1. Cs2MgNp2Se6 [#12]: r2SCAN+rVV10 net moment 0.00 μB/atom
2. Sr2Zn2Al [C2/m]: r²SCAN net moment 0.04 μB/atom
3. LiLaNpO5 [#15]: r²SCAN net moment 0.00 μB/atom
4. Ba3Sr2Mg [#65]: r²SCAN net moment 0.00 μB/atom
5. LaY2Au2 [P4/mbm]: r²SCAN net moment 0.00 μB/atom
6. Ac6NpO12 [#148]: r²SCAN net moment 0.05 μB/atom
7. Mn7W(PO4)12 [#1]: r2SCAN+U net moment 0.07 μB/atom
8. CrZn6 [#225]: r²SCAN net moment 0.00 μB/atom